DFT results

## adsorbate-free Ru(0001), Si atom (bonded to C and 3 Cl) of intact adsorbed SiMeCl3, coverage 0.99 per nm²
r²SCAN+rVV10 results
remark: at best metastable, as a reacted form is lower
d(Si–C): 1.83 Å
smallest bonded Si–Cl distance: 2.03 Å
length of the longest silicon–chlorine bond: 2.07 Å
Δz above the uppermost heavy atom of the adsorbate-free surface: 3.6 Å